Q: What does PET-OMAD-S+D3(BJ) (machine-learned potential) give for Cd2SeS [P-4m2]?
A: The mixing energy relative to CdS and CdSe in the F-43m structure is 4.638 meV atom⁻¹.

Task: estimate the r2SCAN+D3(BJ) result for rhombohedral SnZnSe2 [R3m] (at 4 GPa).
Answer: lowest optical phonon frequency at Γ (imaginary shown as negative) 41.32 cm⁻¹

Q: What does r2SCAN+SOC give for orthorhombic TaW2MoAs4 [Amm2]?
A: The cell volume per atom is 16 Å³/atom.

Task: estimate the r2SCAN meta-GGA result for tetragonal Mg3BN3 [P4/mmm] (+2.4% uniaxial strain along [110]).
Answer: calculated band gap 0.6 eV

Q: What does PET-OMAD-S+D3(BJ) (machine-learned potential) give for rhombohedral KIrS2 [R3m] (-1.5% uniaxial strain along [0001])?
A: The strain energy per atom is 1.162 meV atom⁻¹ and the uniaxial tensile stress (negative in compression) is -1.313 GPa.

Q: What does WC give for rhombohedral CdInAsS [R3m] (remark: without LO-TO splitting)?
A: The highest phonon wavenumber at q = 0 (without LO–TO splitting) is 272 cm⁻¹.

Q: What does r2SCAN meta-GGA give for monoclinic Ga3NSbAs [Cc]?
A: The longitudinal wave velocity of the polycrystalline aggregate is 5.009 km s⁻¹, the polycrystalline shear wave velocity is 2.898 km s⁻¹ and the Debye temperature from elastic wave velocities is 352.9 K.

Q: What does r2SCAN meta-GGA give for In2Ga3N5 [R3m]?
A: The mh* (harmonic average over directions) is 0.288 m0.

Q: What does r2SCAN meta-GGA give for Lu3Ag2Al [P-3m1]?
A: The ρ(300 K) is 35 micro-ohm cm.

Q: What does r2SCAN meta-GGA give for YNaS2 [P2/m]?
A: The maximum phonon frequency at Γ (simulation cell) is 297.2 cm⁻¹.

Q: What does rMS-RPBEl give for tetragonal Mo2Ru [I4/mmm]?
A: The cell volume per atom is 15 Å³/atom.

Task: estimate the HISS result for rhombohedral HfZrSbP [R3m].
Answer: N(E) within ~0.2 eV of EF 0.094 states/eV per atom

Task: estimate the r2SCAN+SOC result for tetragonal RuSi [P4/nmm] (on the lattice of PtSi).
Answer: net magnetic moment μ 0.3 μB per atom

Task: estimate the r2SCAN meta-GGA result for tetragonal Sr2AgO4 [I4/mmm].
Answer: E_f -1.8 eV atom⁻¹

Task: estimate the HSE06 hybrid DFT result for orthorhombic CaPd2As2P2 [Immm].
Answer: cell volume per atom 21 Å³/atom

Q: What does AM05 give for SrTiN2 [P4/nmm]?
A: The cell volume per atom is 14 Å³/atom.

Q: What does DFT (PBEsol) give for tetragonal SrLiZn [P4/nmm]?
A: The lowest optical phonon frequency at Γ (imaginary shown as negative) is 65.33 cm⁻¹.

Task: estimate the DFT (PBEsol) result for orthorhombic VW3 [Immm].
Answer: νH 0.305, longitudinal wave velocity of the polycrystalline aggregate 5.295 km s⁻¹, polycrystalline shear wave velocity 2.805 km s⁻¹ and Debye temperature from elastic wave velocities 378.5 K

Task: estimate the DFT (PBEsol) result for orthorhombic AgAl3 [Pmmm] (remark: doubtful).
Answer: Fermi velocity averaged over the Fermi surface 11.45 10⁵ m/s

Q: What does r2SCAN meta-GGA give for tetragonal GaAl2BN4 [I-4] (-2% biaxial strain in the (001) plane)?
A: The cell volume per atom is 9 Å³/atom.

Task: estimate the PET-MAD-S 1.6+D3(BJ) (machine-learned potential) result for rhombohedral SrCaBiBr [R3m].
Answer: E_f -1.6 eV atom⁻¹

Task: estimate the PET-OMat-S (machine-learned potential) result for trigonal ordered Sn0.375Ge0.25Si0.375 [P3m1].
Answer: c44 18.68 GPa, νH 0.293, hardness (Vickers, empirical estimate) 3.674 GPa, longitudinal wave velocity of the polycrystalline aggregate 4.277 km s⁻¹, polycrystalline shear wave velocity 2.315 km s⁻¹ and Debye temperature from elastic wave velocities 257.1 K

Q: What does r2SCAN meta-GGA give for Cd2Mg2HgZnS6 [Cm]?
A: The mh* (harmonic average over directions) is 0.593 m0, the maximum phonon frequency at Γ (simulation cell) is 373.2 cm⁻¹ and the mixing energy relative to Cd2Hg3ZnS6 and Cd2Mg3ZnS6 in the Cm structure is -1.923 meV atom⁻¹.

Task: estimate the DFT-LDA result for tetragonal Ca2AgCd [P4/mmm] (remark: doubtful).
Answer: Fermi velocity averaged over the Fermi surface 5.246 10⁵ m/s

Q: What does r2SCAN meta-GGA give for orthorhombic GaAl2P3 [Imm2] (+1% uniaxial strain along [100])?
A: The strain energy per atom is 0.877 meV atom⁻¹ and the uniaxial tensile stress (negative in compression) is 1.392 GPa.

Task: estimate the rev-vdW-DF2 result for trigonal HfSnS4 [P-3m1].
Answer: calculated lowest direct band-gap energy E_dir 1.542 eV

Q: What does HSE06 hybrid DFT give for AgLaPt [P4/nmm] (on the lattice of MgLaPt)?
A: The N(E) within ~0.2 eV of EF is 0.380 states/eV per atom.

Q: What does HSE06 hybrid DFT give for monoclinic KMgCuS2 [P2/c] (at 1.5 GPa)?
A: The cell volume per atom is 23 Å³/atom.

Q: What does DFT (PBEsol) give for SrSbO2Cl [Cmcm]?
A: The Debye temperature from elastic wave velocities is 295.5 K.

Task: estimate the SevenNet-l3i5 (machine-learned potential) result for tetragonal Ti2SiC [P4/mmm].
Answer: c44 30.41 GPa, νH 0.297, longitudinal wave velocity of the polycrystalline aggregate 7.787 km s⁻¹, polycrystalline shear wave velocity 4.187 km s⁻¹ and Debye temperature from elastic wave velocities 582.7 K

Q: What does HSE06 hybrid DFT give for TiOs2Pb [Fm-3m]?
A: The cell volume per atom is 16 Å³/atom.

Task: estimate the r2SCAN+rVV10 result for orthorhombic GeS (+1.6% uniaxial strain along [001]).
Answer: longest S–neighbour distance in the first coordination sphere 2.442 Å and mean lateral strain ε_lat -0.305 %